DFT results

Ge2Nb2O7 [C2/m, No. 12] by evGW0@r2SCAN -> theoretical direct band gap 3.008 eV
NaLaAuP [F-43m, No. 216] by SCAN -> cell volume per atom 23.1 A^3/atom
Pd3Ag [Pm-3m], -2.25% biaxial strain in the (001) plane by DFT (r2SCAN) -> theoretical band gap Eg 0.00 eV
GaBNAs [P-6m2, No. 187], +1% biaxial strain in the (0001) plane, other dimensions held by r2SCAN+D3(BJ) -> theoretical direct band gap 0.509 eV